GGA-PBEsol gives BaSn$_{3}$Te$_{4}$ [No. 221] a density of 6.105 g/cm³, a mean distance to the nearest neighbour of 3.244 Å, a lattice constant a of 6.488 Å, a mean distance from Sn to its 6 nearest neighbours of 3.244 Å and a mean distance from Ba to its 6 nearest neighbours of 3.244 Å.
r2SCAN meta-GGA gives Cu$_{2}$Al$_{2}$SeS$_{3}$ [No. 6] a density of 3.033 g/cm³, a mean distance to the nearest neighbour of 2.195 Å, a lattice constant a of 5.702 Å, a lattice constant b of 5.975 Å, a lattice constant c of 5.727 Å and a β of the conventional cell of 91.69 °.
r2SCAN meta-GGA predicts that Cu2In2B [Immm] has a density of 8.022 g/cm³, a mean distance to the nearest neighbour of 2.411 Å, a lattice constant a of 3.659 Å, a lattice constant b of 4.930 Å, a lattice constant c of 8.437 Å and a mean distance from the Cu site to its 2 nearest neighbours of 2.173 Å.
HSE06 hybrid DFT predicts that ScGeNO$_{2}$ [No. 74] has a density of 5.468 g/cm³, a mean distance to the nearest neighbour of 1.947 Å, a lattice constant a of 5.187 Å, a lattice constant b of 7.346 Å, a lattice constant c of 5.215 Å and a mean distance from the Sc site to its 11 nearest neighbours of 2.582 Å.
HSE06 hybrid DFT gives germanium disulphide (GeS$_{2}$) [No. 152] a density of 3.209 g/cm³, a mean distance to the nearest neighbour of 2.227 Å, a lattice constant a of 5.913 Å, a lattice constant c of 7.010 Å and a mean distance from the S site to its 2 nearest neighbours of 2.233 Å. In experiments on GeS2 (phase not stated), the density is 2.94 g/cm³ (287 K).
r2SCAN meta-GGA predicts that ScTaTiFe3 [I4/mmm] has a density of 8.819 g/cm³, a mean distance to the nearest neighbour of 2.572 Å, a lattice constant a of 4.261 Å, a lattice constant c of 18.30 Å, a mean distance from Ti to its 8 nearest neighbours of 2.574 Å and a mean distance from Ta to its 8 nearest neighbours of 2.573 Å.
r2SCAN meta-GGA gives LaNiZn$_{4}$ [No. 187] a density of 7.499 g/cm³, a mean distance to the nearest neighbour of 2.660 Å, a lattice constant a of 5.289 Å, a lattice constant c of 4.197 Å and a mean distance from the La site to its 18 nearest neighbours of 3.269 Å.
r2SCAN meta-GGA gives Ti$_{6}$ZnTe$_{2}$ [No. 189] a density of 6.255 g/cm³, a mean distance to the nearest neighbour of 2.670 Å, a lattice constant a of 7.075 Å, a lattice constant c of 3.722 Å and a mean distance from the Zn site to its 6 nearest neighbours of 2.509 Å.
r2SCAN meta-GGA gives elemental silicon-III (-3% (001) biaxial strain) a density of 2.668 g/cm³, a mean distance to the nearest neighbour of 2.311 Å, a shortest distance from Si to its first shell of neighbours of 2.311 Å, a longest distance from Si to its first shell of neighbours of 2.368 Å and a strain normal to the (001) plane of 1.348 %. Experiment gives Si (Si-III (gamma), cubic, Ia-3) a density of 2.559 g/cm³ (metastable, after pressure release).
HSE06 hybrid DFT gives Sr$_{3}$PBr$_{3}$ [No. 221] a density of 3.710 g/cm³, a mean distance to the nearest neighbour of 3.102 Å, a lattice constant a of 6.204 Å and a mean distance from the P site to its 6 nearest neighbours of 3.102 Å.
HSE06 hybrid DFT gives cadmium orthosilicate (Cd$_{2}$SiO$_{4}$) [No. 12] a density of 6.913 g/cm³, a mean distance to the nearest neighbour of 1.893 Å, a lattice constant a of 10.46 Å, a lattice constant b of 2.950 Å, a lattice constant c of 5.589 Å and a β of the conventional cell of 118.0 °.
r2SCAN meta-GGA gives Ba$_{3}$SrAu$_{2}$O$_{4}$I$_{2}$ [No. 8] a density of 6.028 g/cm³, a mean distance to the nearest neighbour of 2.435 Å, a lattice constant a of 20.84 Å, a lattice constant b of 4.310 Å, a lattice constant c of 7.483 Å and a β of the conventional cell of 96.94 °.